| compound | symmetry | case | functional | result |
|---|---|---|---|---|
| Al1 Ga1 N2 Sc4 | P-6m2, #187 | keeping the Sc4InGaN2 lattice | optB86b-vdW | density of states within about 0.2 eV of the Fermi level 0.564 states/eV per atom |
| InGa3PSb3 | P3m1 | -3% uniaxial strain along [1-100] | mBEEF | density of states within about 0.2 eV of the Fermi level 0.066 states/eV per atom |
| Au1 In2 Sn1 | Pm, #6 | keeping the AuAgIn2 lattice | r2SCAN+SOC | density of states within about 0.2 eV of the Fermi level 0.347 states/eV per atom; mean Fermi velocity 10.51 10⁵ m/s |
| Ag1 Cu1 | R-3m, #166 | keeping the PtCu lattice | WC | density of states within about 0.2 eV of the Fermi level 0.269 states/eV per atom; mean Fermi velocity 12.71 10⁵ m/s; Drude plasma energy (mean over directions) 9.242 eV; Drude plasma energy (in the basal plane) 9.288 eV; Drude plasma energy (along c) 9.149 eV; resistivity times mean free path, ρλ (mean over directions) 7.461 10⁻¹⁶ Ω m² |
| Co2 Sn1 Zn1 | Fm-3m, #225 | +2.4% biaxial strain parallel to (110), zero out-of-plane strain | optB88-vdW | density of states within about 0.2 eV of the Fermi level 0.680 states/eV per atom; mean Fermi velocity 3.201 10⁵ m/s; spin polarisation near the Fermi level 36.18 %; largest spin moment on one atom 0.300 μB |
| Ag1 Ca2 Zn1 | P4/mmm, #123 | - | DFT-r2SCAN | density of states within about 0.2 eV of the Fermi level 0.737 states/eV per atom; Drude plasma energy (mean over directions) 6.189 eV; Drude plasma energy (in the basal plane) 6.307 eV; Drude plasma energy (along c) 5.944 eV; resistivity times mean free path, ρλ (mean over directions) 9.889 10⁻¹⁶ Ω m²; resistivity times mean free path, ρλ (in the basal plane) 9.692 10⁻¹⁶ Ω m² |
| Heusler TiFe2Sn | - | - | vdW-DF3-opt2 | density of states within about 0.2 eV of the Fermi level 0.278 states/eV per atom; mean Fermi velocity 1.540 10⁵ m/s |
| Ni3 Pd1 Si4 | Amm2, #38 | biaxial ε∥ = -2%, (100) plane | vdW-DF-cx | density of states within about 0.2 eV of the Fermi level 0.270 states/eV per atom |
| Hf3 N4 Nb1 | P-6m2, #187 | - | LDA (VWN) | density of states within about 0.2 eV of the Fermi level 0.358 states/eV per atom |
| Ca1 Cu2 Zn3 | P6/mmm, #191 | - | DFT-HSE06 | density of states within about 0.2 eV of the Fermi level 0.358 states/eV per atom |
| Ta4InGeN2 | P-6m2 | on the lattice of V4InGeN2 | DFT (LDA) | density of states within about 0.2 eV of the Fermi level 0.377 states/eV per atom |
| Mo2 Pt1 Ta1 | P42/mmc, #131 | - | SCAN+rVV10 | density of states within about 0.2 eV of the Fermi level 1.027 states/eV per atom |
| In1 Ni6 Ti1 | P4/mmm, #123 | keeping the VNi6In lattice | DFT-PBEsol | density of states within about 0.2 eV of the Fermi level 0.803 states/eV per atom |
| B3 C1 Hf2 Zr4 | C2, #5 | - | DFT-HSE06 | density of states within about 0.2 eV of the Fermi level 0.368 states/eV per atom |
| La2 Te1 Tl1 | Cmcm, #63 | - | BEEF-vdW | density of states within about 0.2 eV of the Fermi level 0.835 states/eV per atom |
| C1 N1 Ti2 | Pnnm, #58 | keeping the Zr2CN lattice | HSEsol | density of states within about 0.2 eV of the Fermi level 0.296 states/eV per atom |
| ZrNbSb | I4/mmm | +1% biaxial strain in the (100) plane | DFT (LDA) | density of states within about 0.2 eV of the Fermi level 0.599 states/eV per atom |
| Ga2 Sn1 Sr1 Zn1 | Imm2, #44 | - | MGGAC | density of states within about 0.2 eV of the Fermi level 0.165 states/eV per atom |
| Cu1 Pd1 | P3m1, #156 | keeping the RhPd lattice | rev-vdW-DF2 | density of states within about 0.2 eV of the Fermi level 0.656 states/eV per atom; mean Fermi velocity 4.987 10⁵ m/s |
| Hf4AsC2S | P-6m2 | - | optB88-vdW | density of states within about 0.2 eV of the Fermi level 0.345 states/eV per atom |
| Bi3AlO | Pm-3m | - | DFT-PBEsol | density of states within about 0.2 eV of the Fermi level 0.616 states/eV per atom; elastic constant C11 108.6 GPa; elastic constant C12 49.65 GPa; elastic constant C44 -5.59 GPa |
| Zr8AlGa | P4/m | - | DFT-r2SCAN | density of states within about 0.2 eV of the Fermi level 1.175 states/eV per atom |
| Co1 Si2 Zr2 | C2/m, #12 | uniaxial strain ∥ [010]: +0.8% | DFT-r2SCAN | density of states within about 0.2 eV of the Fermi level 0.668 states/eV per atom; energy relative to the unstrained cell 0.582 meV/atom; uniaxial stress, positive in tension 1.538 GPa |
| Ga1 La1 Zn1 | C2/m, #12 | keeping the LaGaAl lattice | SG4 | density of states within about 0.2 eV of the Fermi level 0.708 states/eV per atom |